Br2FNaSn (P4/mmm, #123)
functional: DFT-PBE
mean atomic volume: 32.0 Å³/atom

BaMn2O6Sr (Fm-3m, #225)
functional: PET-OMat-S (machine-learned potential)
remark: not the ground state
modulus of rigidity (Hill average): 79.90 GPa
modulus of elasticity (Hill average): 193.2 GPa
C11: 194.6 GPa
C12: 68.73 GPa
C44: 93.71 GPa
VRH Poisson's ratio: 0.209

MgCdHg2Te4 (Pmm2), +1.5% uniaxial strain along [001], other dimensions held
functional: DFT (r2SCAN)
mean nearest-neighbour distance: 2.833 angstrom
shortest Hg–neighbor distance in the first coordination shell: 2.858 angstrom
maximum distance from Hg to its first-shell neighbors: 2.868 angstrom

CuF6HgMn (P-31c, #163)
functional: PBE+U
net magnetic moment μ: 0.44 Bohr magnetons per atom